{"formula": "hexagonal C2 Ge1 Sb1 Zr4", "sg": "No. 187", "xc": "r2SCAN", "ΔHf [eV atom⁻¹]": -0.89}
{"formula": "tetragonal Er1 O8 Pa1 V2", "sg": "No. 82", "xc": "r2SCAN", "ΔHf [eV atom⁻¹]": -3.29}
{"formula": "RbCaRhCl6", "sg": "P312", "xc": "r²SCAN+rVV10", "ΔHf [eV atom⁻¹]": -1.83}
{"formula": "triclinic Am1 N2 O2 Si2", "sg": "No. 1", "xc": "r2SCAN", "ΔHf [eV atom⁻¹]": -2.18}
{"formula": "monoclinic P2 S3 Sc6 Zn1", "sg": "No. 12", "xc": "r2SCAN", "ΔHf [eV atom⁻¹]": -1.67}
{"formula": "monoclinic Fe3 Pd4", "sg": "No. 12", "xc": "r2SCAN", "ΔHf [eV atom⁻¹]": -0.11}
{"formula": "monoclinic Al1 Ru1 Ti6", "sg": "No. 12", "xc": "r2SCAN", "ΔHf [eV atom⁻¹]": -0.29}
{"formula": "cubic Ag1 Au1 Zr6", "sg": "No. 200", "xc": "r2SCAN", "ΔHf [eV atom⁻¹]": -0.19}
{"formula": "orthorhombic YCmSe3", "sg": "No. 63", "xc": "r²SCAN+rVV10", "ΔHf [eV atom⁻¹]": -2.12}
{"formula": "TiSi", "sg": "Cmcm", "xc": "r2SCAN", "ΔHf [eV atom⁻¹]": -0.79, "experiment": "TiSi (orthorhombic, Pnma): formation enthalpy = -39.2 kcal/mol"}
{"formula": "orthorhombic Co1 P2 V1", "sg": "No. 26", "xc": "r2SCAN", "ΔHf [eV atom⁻¹]": -0.66}
{"formula": "orthorhombic Cl5 Cs2 Tl1", "sg": "No. 62", "xc": "r²SCAN+rVV10", "ΔHf [eV atom⁻¹]": -1.74}
{"formula": "monoclinic La4 O1 Sb2", "sg": "No. 11", "xc": "r²SCAN+rVV10", "ΔHf [eV atom⁻¹]": -1.72}
{"formula": "monoclinic Ir2 La8 Rh1 Ru1", "sg": "No. 10", "xc": "r2SCAN", "ΔHf [eV atom⁻¹]": -0.56}
{"formula": "tetragonal Ba3 Cl2 O5 Yb2", "sg": "No. 139", "xc": "r2SCAN", "ΔHf [eV atom⁻¹]": -3.17}
{"formula": "hexagonal Ca1 Fe3 Ge2", "sg": "No. 194", "xc": "r2SCAN", "ΔHf [eV atom⁻¹]": -0.25}
{"formula": "tetragonal Ag2 Mn1 S4 Sn1", "sg": "No. 82", "xc": "r2SCAN", "ΔHf [eV atom⁻¹]": -0.53}
{"formula": "Ca2TeI2", "sg": "R-3m", "xc": "r²SCAN+rVV10", "ΔHf [eV atom⁻¹]": -1.88}
{"formula": "LaRhGa", "sg": "Pnma", "xc": "r2SCAN", "ΔHf [eV atom⁻¹]": -0.88}
{"formula": "La3ZrPd12", "sg": "P4/mmm", "xc": "r2SCAN", "ΔHf [eV atom⁻¹]": -0.82}
{"formula": "tetragonal Mg1 Pd14 Ta1", "sg": "No. 123", "xc": "r2SCAN", "ΔHf [eV atom⁻¹]": -0.28}
{"formula": "rhombohedral ordered NaIn0.75Ga0.25S2", "sg": "No. 166", "xc": "r2SCAN", "ΔHf [eV atom⁻¹]": -1.07}
{"formula": "tetragonal Au12 Mg3 Sc1", "sg": "No. 123", "xc": "r2SCAN", "ΔHf [eV atom⁻¹]": -0.42}
{"formula": "Rb2KAgO", "sg": "P4/mmm", "xc": "r²SCAN+rVV10", "ΔHf [eV atom⁻¹]": -0.59}
{"formula": "NaMgGaF6", "sg": "P-31c", "xc": "r2SCAN", "ΔHf [eV atom⁻¹]": -3.26}
{"formula": "Sr2MgUS5", "sg": "Cmc21", "xc": "r2SCAN", "ΔHf [eV atom⁻¹]": -2.06}
{"formula": "La2IrIn", "sg": "Cmcm", "xc": "r2SCAN", "ΔHf [eV atom⁻¹]": -0.75}
{"formula": "tetragonal Ag1 Cu1 Pd4", "sg": "No. 123", "xc": "r2SCAN", "ΔHf [eV atom⁻¹]": -0.06}
{"formula": "BaLaPd10", "sg": "Pmmm", "xc": "r2SCAN", "ΔHf [eV atom⁻¹]": -0.48}
{"formula": "triclinic C9H19O5P", "sg": "No. 2", "xc": "r²SCAN+rVV10", "ΔHf [eV atom⁻¹]": -0.50}
{"formula": "tetragonal Ag1 La2 Sb4", "sg": "No. 115", "xc": "r²SCAN+rVV10", "ΔHf [eV atom⁻¹]": -0.87}
{"formula": "orthorhombic Gd3 O6 Sc1", "sg": "No. 36", "xc": "r2SCAN", "ΔHf [eV atom⁻¹]": -3.71}